a mean-field microkinetic model on r²SCAN+rVV10//rev-vdW-DF2 (worse than guessing on published processes) gives thermal ALD of W on W(110) from W((CH3)3CN)2(N(CH3)2)2, then (CH3)2NNH2 (doses: 10 Pa for 2 s then 100 Pa for 10 s, with 5 s purges) (remark: this model missed its lab check; the model has no sink for the precursor's carbon, so any that stays limits growth; no growth of W, with solid C favoured; that may be false, as this functional puts deposition too far uphill) a net growth per cycle (GPC) of W at 100 °C of 0.00 atoms/nm², a net growth per cycle (GPC) of W at 200 °C of 0.00 atoms/nm², a net growth per cycle (GPC) of W at 300 °C of 0.00 atoms/nm² and a net growth per cycle (GPC) of W at 400 °C of 0.00 atoms/nm².
LAK on r²SCAN geometries predicts that an In atom (bonded to 6 O; 3.64 Å from the defect) at an O vacancy holding two H (charge +2; as one H on metal and a hydroxyl; the missing O was bonded to 2 In and 2 Zn; nearest metals Zn at 1.9 Å, In at 2.1 Å, Zn at 2.6 Å, In at 3.0 Å and In at 3.6 Å) in amorphous indium zinc oxide with an atomic In:Zn ratio of 1:1 (remark: such values missed their lab check, which had only other elements; a learned potential made the glass) has a C_Q (e²qQ/h) of ¹¹⁵In of 65 MHz.
DFT-HSE06 predicts that Cl_S in triclinic ordered GeSe₀.₂₅S₀.₇₅ (space group P-1) (ordered alloy, Wyckoff position 2i, coordinated by 3 Ge at an average distance of 2.44 Å) has a shortest Cl–Ge bond length, q = +1 of 2.53 angstrom, a magnitude of the Cl displacement from its lattice site for defect charge +1 of 0.10 angstrom, a shortest Cl–Ge bond length, q = -1 of 2.43 angstrom and a magnitude of the Cl displacement from its lattice site for defect charge -1 of 0.46 angstrom.
DFT-HSE06 gives Ge_Al–Y_Al in aluminium nitride (AlN) (charge 0, spin 1/2, about C1 symmetry, nucleus: Y with 5 N at 2.16 to 2.93 Å, part of the defect, 2.92 Å from the atom with the most spin) (remark: this charge is never the stable one; the isotropic part lacks core polarization) an A_iso(⁸⁹Y) of -18.1 MHz and an Y-89 axial HFCC b (A∥ = a_iso + 2b) of -6.55 MHz.
PBEsol on r²SCAN+rVV10 geometries gives an m-HfO₂ (-111) slab in vacuum (P21/c, 6 cation layers) (2×1 in-plane supercell, bare slab, 2 La replacing Hf plus 1 O vacancy in a 87 Å² cell, dopants in the topmost cation layer) (remark: the same calculation in r2SCAN+rVV10 missed its lab check) a segregation energy relative to the film center (negative if favorable) of -1.811 eV per La.
DLPNO-CCSD(T)/CBS//B3LYP-D4 plus ωB97M-V/SMD solvation with no outer waters gives the aqueous ligand exchange [Rh(H₂O)₆]³⁺ + C₃H₂O₄²⁻ → [Rh(C₃H₂O₄)(H₂O)₄]⁺ + 2 H₂O (ligand, in any protonation state: malonate) (remark: the same calculation in ωB97M-V/SMD missed its lab check; the method's mean absolute error on like measurements is 9.5 log units) a log K for binding at 25 °C of 32.9.
r²SCAN+rVV10 predicts that one CH4 molecule in GeS₂ in non-crystalline form (transition state at a single cell's bottleneck: centre to nearest atom of the empty glass 2.02 Å, shortest guest–glass separation H···S 2.69 Å) (remark: a learned potential made the glass; the top is approximate, as no saddle converged) has a 13th largest harmonic wavenumber of the guest species with the host immobilized of 140 cm⁻¹ and a 14th largest harmonic wavenumber of the guest species with the host immobilized of 90 cm⁻¹.
r²SCAN+rVV10 predicts that the band of the antisymmetric Si-C stretch of CH3 bonded to Si (mixed with the rock of CH3 bonded to Si; 2 modes per cell) at the reacting site after the step SiMe3(NMe2) → SiMe3* + NMe2* on uncovered (111) face of copper (slab model with a cell area of 0.9 nm²) (remark: such values missed their lab check in r2SCAN+rVV10; the product may have lower forms) has an intensity-weighted band centre (harmonic) of 669 cm⁻¹ and a harmonic wavenumber after deuteration (H → D) of 557 cm⁻¹.
harmonic transition-state theory on optB88-vdW//rev-vdW-DF2 predicts that Ru(tmm)(CO)₃* → Ru(CO)₃* + tmm* on Ru(10-15) precovered with 11.8 H per nm² (1.69 nm² cell, tmm: trimethylenemethane) (remark: the same calculation in rev-vdW-DF2 missed its lab check on clean surfaces' barriers; may be too fast, as any rise to the separated fragments isn't counted) has a log10(reaction probability per collision from the gas) at 300 °C, site blocking by the layer ignored of 0.0.
rev-vdW-DF2//r²SCAN+rVV10 predicts that the removal of one surface atom as IrF6(g) on Ir(111)-(2×2)-O (0.25 ML O in fcc hollows) with 15.7 F per nm² adsorbed (in-plane supercell area: 1.02 nm2) (remark: not checked against measurements; a rebuilt layer, which a real surface needn't reach; an upper bound) has an E_removal (easiest site found, any ligands from the surface) of 2.61 eV.
ωB97M-V//ωB97X-D3(BJ) predicts that the protonolysis reaction Pt(OH)F₅(g) + H₂O(g) → Pt(OH)₂F₄(g) + HF(g) (remark: this method missed its lab check on activation energies; strong spin-orbit coupling is left out) has an enthalpy of the transition state at 298 K relative to the separated reactants for step 2 of 2 on the triplet pathway of 18.3 kJ/mol.
DFT-r2SCAN predicts that interstitial H near the interface of GeO2 on Ge(001) (0.3 Å into the amorphous GeO2 from interface 2, bonded to 1 O at charge +1, bonded to 1 Ge at charge -1) (remark: one site in one model; shallow levels aren't counted) has a Fermi-level-independent charge state within the band gap of Ge of 1 e.
DD-PBE0 on HSE06 geometries gives Si_Hf–Si_Hf in tetragonal hafnium(IV) silicate (HfSiO₄) (space group I4₁/amd) (charge -1, spin 1/2, about C1 symmetry, nucleus: O with 2 Si at 1.68 to 1.79 Å and 1 Hf at 2.27 Å, 1.79 Å from the atom with the most spin) (remark: this charge is never the stable one) an isotropic hyperfine parameter a for ¹⁷O of -33.8 MHz, an axial component of the ¹⁷O hyperfine tensor, (A∥ − A_iso)/2 of -8.65 MHz, a ¹⁷O NQCC of 4.66 MHz and a Voronoi atomic spin population ρ of 0.050 electrons.
DFT-r2SCAN predicts that Pt_La in hexagonal lanthanum sesquioxide has a shortest Pt–O bond length, q = +2 of 2.01 angstrom, a magnitude of the Pt displacement from its lattice site for defect charge +2 of 0.29 angstrom, a shortest Pt–O bond length, q = +1 of 2.09 angstrom, a magnitude of the Pt displacement from its lattice site for defect charge +1 of 0.31 angstrom, a shortest Pt–O bond length, q = -1 of 2.02 angstrom and a magnitude of the Pt displacement from its lattice site for defect charge -1 of 1.18 angstrom.
DFT (LDA) gives ZB GaN containing 25% beryllium and 25% tin (cation basis) (fully relaxed, single Ga₂₄Be₁₂Sn₁₂N₄₈ SQS) (remark: not checked against measurements) an energy referenced to the wurtzite polymorph of 11.8 meV per formula unit.
rev-vdW-DF2//r²SCAN+rVV10 gives the reaction SbH2* → SbH* + H* (decomposition of an adsorbed fragment; the group's H moves to a surface Si atom that is three or more bonds from its site, and its Sb atom bonds to a surface Si atom that is bonded to its site) at the two atoms of one dimer (Si-SbH2 and Si-H) on otherwise bare Si(001)-(2×1) (2.36 nm² simulation cell) (remark: not checked against measurements; a bare dimer is flat rather than buckled in some state) a reaction energy (ΔE_rxn) of -0.11 eV and an energy of reaction to the product, lowest-energy site found of -1.23 eV.